[r2SCAN+U] CuMnTaO₆ (P4₂nm): volume = 10 Å³/atom
[DFT (r2SCAN)] CuGa₂Al₆ (Immm): volume = 18 Å³/atom
[DFT (r2SCAN)] Ni₃AgSb₈ (R3̄): volume = 22 Å³/atom
[DFT (r2SCAN)] Ti₂NbIn (Cmcm): volume = 18 Å³/atom